DFT results

## SiOCH, modeled as methylated amorphous SiO2 with 2.8 Si-CH3 and 1.4 OH per nm², tricarbonyl(1,3-cyclohexadiene)ruthenium adsorbed, A = 1.45 nm² per cell
transition-state theory on ωB97M-V//r2SCAN+rVV10 results
remark: not checked against measurements; one patch of a glass that a learned potential made; the slab may have a lower form
Arrhenius E_des for intact molecular desorption at 250 °C: 0.58 eV
log10 of the rate coefficient for molecular desorption in s⁻¹ at 150 °C: 11.3
log10 of the rate coefficient for molecular desorption in s⁻¹ at 250 °C: 12.7

## clean Mo(110), MoO2Cl2 adsorbed on a full inhibitor layer of benzaldehyde (bound by benzaldehyde → C7H5O* + ½ H2; 2.0 per nm²), less one molecule per cell,, A = 1.54 nm² per cell
transition-state theory on optB88-vdW//r2SCAN+rVV10 results
remark: not checked against measurements; with estimated vibrations
Arrhenius E_des for intact molecular desorption at 400 °C: 4.32 eV
log10 of the rate coefficient for molecular desorption in s⁻¹ at 250 °C: -23.5
log10 of the rate coefficient for molecular desorption in s⁻¹ at 400 °C: -14.2
log10 of the rate coefficient for molecular desorption in s⁻¹ at 550 °C: -8.3

## bare Ru(0001), tetraisopropoxohafnium adsorbed on a full inhibitor layer of butanethiol (bound by BuSH → C4H9S* + ½ H2; 5.7 per nm²), 1.57 nm² cell
transition-state theory on optB88-vdW//r2SCAN+rVV10 results
remark: not checked against measurements; with estimated vibrations
Arrhenius E_des for intact molecular desorption at 250 °C: 1.01 eV
log10 of the rate coefficient for molecular desorption in s⁻¹ at 150 °C: 7.8
log10 of the rate coefficient for molecular desorption in s⁻¹ at 250 °C: 10.2
log10 of the rate coefficient for molecular desorption in s⁻¹ at 350 °C: 11.7

## amorphous Al2O3 film surface with an areal OH density of 7.2/nm², MoCl5 adsorbed on a full inhibitor layer of acetylacetone (enol) (bound by Hacac + OH* → C5H7O2* + H2O; 3.6 per nm²), less one molecule per cell,, A = 1.11 nm² per cell
transition-state theory on HSE06-D3(BJ)//r2SCAN+rVV10 results
remark: not checked against measurements; a better pose may have been missed; one patch of a glass that a learned potential made; the adsorbed precursor has a lower state, perhaps behind a barrier; the slab has a lower form; with estimated vibrations
Arrhenius E_des for intact molecular desorption at 400 °C: 0.60 eV
log10 of the rate coefficient for molecular desorption in s⁻¹ at 250 °C: 10.8
log10 of the rate coefficient for molecular desorption in s⁻¹ at 400 °C: 12.1
log10 of the rate coefficient for molecular desorption in s⁻¹ at 550 °C: 12.9

## clean Cu(111), dicarbonyl(cyclopentadienyl)(ethyl)ruthenium adsorbed, A = 0.88 nm² per cell
transition-state theory on rev-vdW-DF2//r2SCAN+rVV10 results
remark: this method missed its lab check on desorption
Arrhenius E_des for intact molecular desorption at 250 °C: 0.56 eV
log10 of the rate coefficient for molecular desorption in s⁻¹ at 150 °C: 10.6
log10 of the rate coefficient for molecular desorption in s⁻¹ at 250 °C: 11.9
log10 of the rate coefficient for molecular desorption in s⁻¹ at 350 °C: 12.7

## a-Si3N4 surface bearing 4.3 NH2 groups and 4.3 NH groups per nm², PCl3 adsorbed, A = 1.16 nm² per cell
transition-state theory on optB88-vdW//r2SCAN+rVV10 results
remark: not checked against measurements; one patch of a glass that a learned potential made; the adsorbed molecule has a nearly broken bond; the slab has a lower form
Arrhenius E_des for intact molecular desorption at 250 °C: 0.89 eV
log10 of the rate coefficient for molecular desorption in s⁻¹ at 150 °C: 6.2
log10 of the rate coefficient for molecular desorption in s⁻¹ at 250 °C: 8.3
log10 of the rate coefficient for molecular desorption in s⁻¹ at 350 °C: 9.6
log10 of the rate coefficient for molecular desorption in s⁻¹ at 450 °C: 10.6

## bare TiN(100) surface, pyrrole adsorbed, A = 1.16 nm² per cell
transition-state theory on r2SCAN+rVV10 results
remark: not checked against measurements
Arrhenius E_des for intact molecular desorption at 250 °C: 0.69 eV
log10(ν_des / s⁻¹) for desorption of the intact molecule at 250 °C: 16.1
log10 of the rate coefficient for molecular desorption in s⁻¹ at 150 °C: 7.8
log10 of the rate coefficient for molecular desorption in s⁻¹ at 250 °C: 9.4
log10 of the rate coefficient for molecular desorption in s⁻¹ at 350 °C: 10.5
log10 of the rate coefficient for molecular desorption in s⁻¹ at 450 °C: 11.2

## amorphous HfO2 film surface with an areal OH density of 6.7/nm², benzaldehyde adsorbed, A = 1.19 nm² per cell
transition-state theory on ωB97M-V//r2SCAN+rVV10 results
remark: not checked against measurements; one patch of a glass that a learned potential made
Arrhenius E_des for intact molecular desorption at 250 °C: 1.35 eV
log10 of the rate coefficient for molecular desorption in s⁻¹ at 150 °C: 1.9
log10 of the rate coefficient for molecular desorption in s⁻¹ at 250 °C: 5.0
log10 of the rate coefficient for molecular desorption in s⁻¹ at 350 °C: 7.1
log10 of the rate coefficient for molecular desorption in s⁻¹ at 450 °C: 8.6